Calculated properties

Calculations on Ti–N bond cleavage in Ti(OH)₃-NHTi(OH)₃ (a cluster model of the oxidized titanium nitride surface) by Cl⁻ in aqueous solution (microsolvated by 3 extra waters, 1 mol/L etchant, metal binds the entering ligand first) with ωB97M-V/SMD//B3LYP-D4 (remark: this method missed its lab check; includes the metal's uptake of water; the metal may hold too few waters; forms with a further bridge, which can be much lower, were left out) yield a ΔE_elec of the product complex vs. separated reactants of -139.3 kJ mol⁻¹.
Calculations on the gas-phase reaction InBr3(OH2) → InBr3 + H2O with PBE0-D3(BJ) yield an initial-state In-O bond length for the ligand that is lost of 2.314 Å, a cumulative Wiberg-Mayer bond order of the leaving ligand to the remaining fragment of 0.26, a relaxed force constant of the bond that breaks of 66 N/m, a Bader charge of the leaving ligand in the reactant of 0.06 e and an electronic dissociation energy with fragments kept at their geometries in the reactant of 82 kJ mol⁻¹.
With PBE0-D3(BJ)//ωB97X-D3(BJ), we obtain for gaseous RuHCl (name: chlorohydridoruthenium) (remark: the singlet is spin-contaminated, so the true gap may differ much; a ground state's spin is unsure) a ΔE_elec(singlet − quintet) of 0.42 eV.
With r2SCAN, we obtain for F at the symmetric Σ7 [-111] tilt grain boundary on the (321) plane in bcc Mo (solute at its minimum-energy site, area per solute 0.93 nm²) a shortest F–Mo interatomic distance involving the solute of 2.15 Å, a Bader charge of the F solute of -0.82 e and a Voronoi polyhedral volume of the F solute atom of 13.3 Å³.
Calculations on Ni_Zn in ZnO (charge +1, spin 3/2, about C3v symmetry, nucleus: O with 1 Ni at 1.87 Å and 3 Zn at 2.03 Å, 1.87 Å from the atom with the most spin, mean of 4 alike) with r²SCAN on HSE06 geometries yield a quadrupolar coupling constant χ of oxygen-17 of -2.19 MHz and a net unpaired spin inside the atomic Voronoi polyhedron of 0.211 electrons.
Calculations on ClF3 adsorbed on bare bixbyite In2O3(111) (coverage 0.56 per nm², reacted: split into F2Cl (on In and O) and F (on In), 1 Cl-F bond opened) with r²SCAN+rVV10 (remark: not checked against measurements; other products may be lower) yield a reaction energy for chemisorption from the gas, with reaction at the surface (negative = exothermic) of -4.12 eV.
Calculations on the recoil ejection of MoO from the surface of monolayer of MoS2, then modified (S replaced by O: 2.9 per nm²) (kick along the outward normal to the group MoO as a whole with ligands that it shared with its neighbours, which has 4 Mo-S, 1 Mo-O and 2 O-Mo bonds to the surface and whose Mo lies 1.66 Å below the highest atom, 1.40 nm² cell at 0 K, one trajectory after a recoil of 19.29 eV) with r²SCAN molecular dynamics yield a force on MoO at 95.3 fs (positive back toward the surface) of 5.34 eV/Å, a force on MoO at 118.99 fs (positive back toward the surface) of 0.42 eV/Å, a force on MoO at 144.76 fs (positive back toward the surface) of 2.68 eV/Å, a force on MoO at 183.36 fs (positive back toward the surface) of -0.85 eV/Å and a force on MoO at 220.67 fs (positive back toward the surface) of 0.61 eV/Å.
Calculations on an isolated neutral Ni–Xe atom pair (lowest electronic state found, head-on collision, vs. center-of-mass energy) with scalar-relativistic r²SCAN (remark: not checked against measurements) yield a r_min(E = 1 eV) of 2.079 Å, a r_min(E = 3 eV) of 1.839 Å, a r_min(E = 10 eV) of 1.596 Å, a r_min(E = 30 eV) of 1.358 Å, a r_min(E = 100 eV) of 1.094 Å and a r_min(E = 300 eV) of 0.870 Å.
With transition-state theory on optB88-vdW//r²SCAN+rVV10, we obtain for the reaction O-H* + SiMe2(NMe2)2 → O-SiMe2(NMe2)* + HNMe2 (SiMe2(NMe2)2 = bis(dimethylamino)dimethylsilane) on hydroxylated monoclinic ZrO₂ (-111) surface with a bridging OH density of 4.5 nm⁻² (supercell area 1.33 nm², p_gas = 10 Pa) (remark: r2SCAN+rVV10 missed its lab check on sticking probabilities) a base-10 logarithm of the reverse rate coefficient in s⁻¹ at 250 °C of -1.9 and a log10 of the reactive sticking coefficient at 250 °C of -2.1.
Calculations on an isolated pair of neutral Li and Sr atoms (lowest electronic state found, head-on collision, by centre-of-mass energy) with scalar-relativistic CCSD(T) (remark: not checked against measurements; less sure, as one determinant describes the pair poorly) yield a r_min(E = 10 eV) of 1.390 Å.
With PBEsol (partly with r²SCAN force constants) + T-matrix and Boltzmann transport, we obtain for B_Sn in rutile SnO₂ (P4₂/mnm) (q = -1, B relaxed off-site to a vacancy–interstitial-like geometry, no electron–phonon scattering, defect density 1e20 cm⁻³) (remark: the same calculation in r2SCAN missed its lab check on dopants that give free carriers) an average inverse relaxation time for phonon-defect scattering at 1.5 THz (mass term only) of 0.67 ns⁻¹, an average inverse relaxation time for phonon-defect scattering at 2 THz (mass term only) of 2.2 ns⁻¹, an average inverse relaxation time for phonon-defect scattering at 3 THz (mass term only) of 12 ns⁻¹, an average inverse relaxation time for phonon-defect scattering at 4 THz (mass term only) of 37 ns⁻¹, an average inverse relaxation time for phonon-defect scattering at 6 THz (mass term only) of 53 ns⁻¹ and an average inverse relaxation time for phonon-defect scattering at 8 THz (mass term only) of 59 ns⁻¹.
Calculations on an isolated pair of neutral Ta and Ir atoms (lowest electronic state found, relative to the separate atoms) with scalar-relativistic ωB97M-V (remark: not checked against measurements) yield a pair interaction energy at an interatomic distance of 1 Å of 277.5 eV.
With ωB97M-V//ωB97X-D3(BJ), we obtain for gaseous CH3Si(O)(CH3)OCH3 (remark: not checked against measurements) an EA_ad of 3.08 eV.
With r²SCAN+rVV10//rev-vdW-DF2, we obtain for the CCHCCO* fragmentation step giving CCHC* + CO* on an Ru(10-11) slab (remark: not checked against measurements) a reaction energy with each species adsorbed separately of -0.90 eV.
With transition-state theory on ωB97M-V//r²SCAN+rVV10, we obtain for the reaction [C2H3O2]* + MoO2Cl2 → Cl* + [C2H3O2]MoO2Cl* at a full inhibitor layer of acetic acid (bound by AcOH + OH* → C2H3O2* + H2O; 3.9 per nm²) on OH-terminated amorphous Ta₂O₅ (4.7 OH nm⁻²) (supercell area 1.27 nm², p_gas = 10 Pa) (remark: not checked against measurements; a lower path may exist; from a constrained structure, not a true saddle; one patch of a glass that a learned potential made; the reference layer relaxed to a lower form; the slab has a lower form; the top may be a constrained point on the way into the layer; with estimated vibrations) an Arrhenius activation energy at 400 °C, relative to the adsorbed state of 0.84 eV, a decadic logarithm of the rate coefficient in s⁻¹ for reaction out of the adsorbed state at 400 °C of 7.3 and a log10(forward TOF / s⁻¹) at 400 °C, without the back reaction of 3.1.
Calculations on vacancy-compensated Ga-doped Hf₀.₅Zr₀.₅O₂ (monoclinic, P21/c) with 6.25% Ga on cation sites and 1.56% vacancies on O sites (epitaxial constraint: polar phase (001), biaxial strain +3%, orientation of lowest energy for this phase, 1 SQS, Hf₁₅Zr₁₅Ga₂O₆₃) with r²SCAN+rVV10 yield an ECN of Ga of 4.9, a mean interatomic distance from Ga to its bonded neighbors of 1.974 Å, an ECN of Hf of 6.5, a mean interatomic distance from Hf to its bonded neighbors of 2.127 Å, an ECN of Zr of 6.4 and a mean interatomic distance from Zr to its bonded neighbors of 2.135 Å.
With optB88-vdW//rev-vdW-DF2, we obtain for atomic F adlayer on Ni/Si-terminated NiSi(111) (slab area 1.16 × 10⁻¹⁴ cm² per cell) (remark: not checked against measurements; the surface itself rearranges; at best metastable in rev-vdW-DF2; may be far too high, as forms that rebuild the surface were set aside) an average formation energy per adsorbed species at 14.7 per square nanometre, relative to F₂ in the gas phase of -3.67 eV.
Calculations on the I-loss channel forming CBrI⁻ in DEA to gaseous CBrI₂ with ωB97M-V//ωB97X-D3(BJ) (remark: not checked against measurements) yield a reaction threshold energy from thermochemistry at 0 K of -0.30 eV.
Calculations on B-doped Si₃Ge (P-4m2, 1.5×10²¹ cm⁻³, 12.5% of Ge sites substituted) (ordered-alloy model without spin-orbit coupling, periodic arrangement of neutral dopant atoms, undoped bulk r2SCAN cell dimensions) with TASK on r²SCAN geometries (remark: the same calculation in HSE06 missed its lab check) yield a c-axis optical mass m*_opt (undoped host, rigid bands, same hole concentration) of 0.344 m_0 and a m*_opt ⊥ c (rigid-band model of the undoped host at the same hole density) of 0.343 m_0.
Calculations on a V_O filled by two H in amorphous InGaZnO₄ (site-averaged) with HSE06 + transition-state theory with r²SCAN prefactors (remark: a learned potential made the glass; not checked against measurements) yield a log10 of the lowest-barrier hop rate per second, two H on metals → one H on metal + hydroxyl, charge 0, 100 °C of -3.3, a log10 of the lowest-barrier hop rate per second, two H on metals → one H on metal + hydroxyl, charge 0, 250 °C of 1.5 and a log10 of the lowest-barrier hop rate per second, two H on metals → one H on metal + hydroxyl, charge 0, 400 °C of 4.2.
Calculations on the reaction PH3(g) + Cl* → PH2* + HCl(g) (exchange with a surface group; the two bonds swap partners) at a surface Ge atom next to Si on Cl-terminated Si(001)-(2×1) (slab model with a 2.36 nm² lateral cell) with r²SCAN+rVV10 yield a d_P-Ge (new bond, final state) of 2.33 Å.
Calculations on C11b CuHf₂ (r²SCAN geometry) with r²SCAN + Boltzmann transport with a constant mean free path (remark: not checked against measurements) yield an orbital magnetoresistance with the field perpendicular to the current (three-axis average, field × mean free path = 100 T nm) of 2.1 %, an orbital magnetoresistance with the field perpendicular to the current (three-axis average, field × mean free path = 1000 T nm) of 51 %, an orbital contribution to the longitudinal magnetoresistance at Bλ = 100 T nm, averaged over x, y and z of 1.1 % and an orbital contribution to the longitudinal magnetoresistance at Bλ = 1000 T nm, averaged over x, y and z of 18 %.
With rev-vdW-DF2, we obtain for the loss of fluorine from Al(N(CH₃)₂)2F* to form Al(N(CH₃)₂)2* and F* on aluminum-terminated Al₃Ta(110) a d(Al–F) at the transition state for the bond being cleaved of 3.14 Å, a modulus of the imaginary harmonic frequency of the transition structure on a rigid slab of 120 1/cm and a ZPE correction to the forward barrier of -0.03 eV.
Calculations on Si2 adsorbed on Rh(211) with optB88-vdW//rev-vdW-DF2 (remark: the same calculation in rev-vdW-DF2 missed its lab check; an adsorbate's atoms are at most weakly bonded to each other) yield a formation energy relative to SiH₄(g) and H₂(g) of -4.29 eV.